GGA-PBEsol gives B6TaW2 in R-3m a density of states within about 0.4 eV of the Fermi level of 0.327 states/eV per atom, a shear modulus (Hill average) of 151.1 GPa, a Young's modulus (Hill average) of 392.3 GPa, a highest zone-centre vibration of the computed cell of 897.7 cm⁻¹, an energy of mixing from TaB2 and WB2 in the P6/mmm structure of -12.77 meV/atom and a Poisson's ratio (Hill average) of 0.298.

r²SCAN gives a neutral Ni-on-Sb antisite (site 2 of 3) in La2NiCdSb4 in P-4m2 (32-atom cell) a density of states within about 0.4 eV of the Fermi level of 0.513 states/eV per atom.

HSE gives B4Co4Fe3Ni in Cm a density of states within about 0.4 eV of the Fermi level of 0.220 states/eV per atom, a spin polarisation near the Fermi level of 4.58 % and a largest spin moment on one atom of 3.194 μB.

HSEsol predicts that a neutral cobalt antisite on the silicon site in CoSiTi in P4/nmm (24-atom cell) has a density of states within about 0.4 eV of the Fermi level of 0.519 states/eV per atom.

HSE12s predicts that an oxygen-on-nitrogen substitution (site 3 of 8) in ordered Ta0.5Nb0.5N in P3m1 (3.12% O) has a density of states within about 0.4 eV of the Fermi level of 0.108 states/eV per atom.

r²SCAN+D3(BJ)-ATM predicts that B1 AsIn has a density of states within about 0.4 eV of the Fermi level of 0.530 states/eV per atom.

HSE gives Bi substituting for Ti in Ti2AlC MAX phase in P63/mmc (1 in 16) a density of states within about 0.4 eV of the Fermi level of 0.286 states/eV per atom.

r²SCAN+D4+SOC gives Ca2LaN2 in R-3m a density of states within about 0.4 eV of the Fermi level of 0.173 states/eV per atom.

GGA-PBEsol gives a neutral Mo vacancy in TiMoNi2Al4 in Pmm2 (32-atom cell) a density of states within about 0.4 eV of the Fermi level of 0.676 states/eV per atom, a spin polarisation near the Fermi level of 2.34 %, a net spin moment of the cell of 0.941 μB and a largest spin moment on one atom of 0.129 μB.

r²SCAN+D3(BJ) predicts that a tin-on-tellurium substitution in PtTe in R-3m (1 in 14) has a density of states within about 0.4 eV of the Fermi level of 0.428 states/eV per atom.

r²SCAN gives a tungsten-on-titanium substitution (site 2 of 2) in C8Ta5Ti3 in C222 (1 in 6) a density of states within about 0.4 eV of the Fermi level of 0.300 states/eV per atom.

GGA-PBEsol predicts that a sulfur-on-oxygen substitution (next to 1 Nb and 2 V) in NbO4V in I-4m2 (1 in 20) has a density of states within about 0.4 eV of the Fermi level of 0.522 states/eV per atom, a spin polarisation near the Fermi level of 85.37 %, a net spin moment of the cell of 9.278 μB and a largest spin moment on one atom of 1.431 μB.

DFT-LDA predicts that MgScSe2 in P-3m1 has a density of states within about 0.4 eV of the Fermi level of 0.387 states/eV per atom.

r²SCAN predicts that a neutral tungsten antisite on the titanium site in AlNbTiW in F-43m (32-atom cell) has a density of states within about 0.4 eV of the Fermi level of 0.727 states/eV per atom.

GGA-PBEsol predicts that Co5Pd2Pt3 in P4/mmm has a density of states within about 0.4 eV of the Fermi level of 1.187 states/eV per atom, a spin polarisation near the Fermi level of -62.94 % and a largest spin moment on one atom of 1.915 μB.

GGA-PBEsol gives a selenium-on-phosphorus substitution in LaP2Y in R-3m (25% Se) a density of states within about 0.4 eV of the Fermi level of 0.247 states/eV per atom.